DFT results

diamond cubic silicon (Fd-3m), manganese interstitial (Mn(i)), charge +1, spin 2, about C3v symmetry, nucleus: Si with 4 Si at 2.36 to 2.41 Å and 1 Mn at 2.73 Å, 2.73 Å from the atom with the most spin, mean of 3 alike by HSE06 (remark: the isotropic part lacks core polarization) → ²⁹Si a_iso -3.85 MHz, ²⁹Si dipolar hyperfine coupling T (A∥ = a_iso + 2T) -1.56 MHz
4H-silicon carbide, fluorine–vacancy defect pair (FC–VC), 4H polytype, charge 0, spin 1/2, on the quasi-cubic site of C and the quasi-cubic site of C, about C1 symmetry, nucleus: Si with 4 C at 1.85 to 1.90 Å, 2.9 Å from the atom with the most spin by HSE06 (remark: the isotropic part lacks core polarization) → ²⁹Si a_iso -28.5 MHz, ²⁹Si dipolar hyperfine coupling T (A∥ = a_iso + 2T) -1.99 MHz
β-silicon nitride (P63/m), substitutional chromium impurity at the silicon site (CrSi), charge 0, spin 1, about Cs symmetry, nucleus: Si with 4 N at 1.73 Å, 3.04 Å from the atom with the most spin by r2SCAN on HSE06 geometries (remark: the isotropic part lacks core polarization) → ²⁹Si a_iso -6.64 MHz, ²⁹Si dipolar hyperfine coupling T (A∥ = a_iso + 2T) -0.85 MHz
alpha-quartz silica, carbon–gallium defect pair (CO–GaSi), charge 0, spin 1/2, about C1 symmetry, nucleus: Si with 3 O at 1.61 to 1.62 Å and 1 C at 1.83 Å, 1.83 Å from the atom with the most spin by r2SCAN on HSE06 geometries (remark: the isotropic part lacks core polarization) → ²⁹Si a_iso 51.7 MHz, ²⁹Si dipolar hyperfine coupling T (A∥ = a_iso + 2T) -3.43 MHz